Simulation summary

Within r2SCAN+rVV10, PtZrSe2Te2 (space group P3m1) is found to have a density of states within about 0.4 eV of the Fermi level of 0.195 states/eV per atom.

InAg2 (space group I41/amd) was studied in HSE06, where its density of states within about 0.4 eV of the Fermi level equals 0.256 states/eV per atom.

In_{Si} in Ni2ZrSi2 (space group I4/mmm) (1 out of 10) was studied in optPBE-vdW, where its density of states within about 0.4 eV of the Fermi level equals 0.640 states/eV per atom.

Within HISS, Zr_{W} in WTiP2 (space group P-3m1) (1 out of 9) is found to have a density of states within about 0.4 eV of the Fermi level of 0.338 states/eV per atom.

Ti3Zr2Ge4 (space group P21/c) was studied in r2SCAN, where its density of states within about 0.4 eV of the Fermi level equals 0.586 states/eV per atom.

Within HISS, Cd substituting for W in WAl12 (space group Im-3) (1 in 4) (remark: doubtful) is found to have a density of states within about 0.4 eV of the Fermi level of 0.227 states/eV per atom.

Mo3Rh5 (space group Amm2) was studied in vdW-DF2, where its density of states within about 0.4 eV of the Fermi level equals 0.822 states/eV per atom.

Within r2SCAN, V substituting for Nb in NbSi (space group P213) (1 in 16) is found to have a density of states within about 0.4 eV of the Fermi level of 0.461 states/eV per atom.

Within HSE06, Sn2InNi8 (space group Immm) is found to have a density of states within about 0.4 eV of the Fermi level of 0.534 states/eV per atom.

Al4RhMg2Ge2 (space group C2/m) was studied in mBEEF, where its density of states within about 0.4 eV of the Fermi level equals 0.234 states/eV per atom.

Within HSEsol, Ag_{Mg} in Au2YMg (space group P63/mmc) (1 out of 8) is found to have a density of states within about 0.4 eV of the Fermi level of 0.444 states/eV per atom.

pyrite-type ruthenium dioxide was studied in r2SCAN+D3(BJ)-ATM, where its density of states within about 0.4 eV of the Fermi level equals 0.505 states/eV per atom.